Calculated properties

When RuCo₅Cu₂ [Immm] is calculated with DFT (r2SCAN), the lattice constant a is 5.047 Å, the lattice constant b is 5.110 Å, the lattice constant c is 7.211 Å, the density is 9.336 g/cm³, the mean distance to the nearest neighbour is 2.524 Å and the shortest distance from Ru to its first shell of neighbours is 2.524 Å.

We ran r²SCANh on Ba₂MgS₂Br₂ [I4/mmm] (biaxial ε∥ = +3.6%, (001) plane) and found that its calculated band gap is 3.8 eV.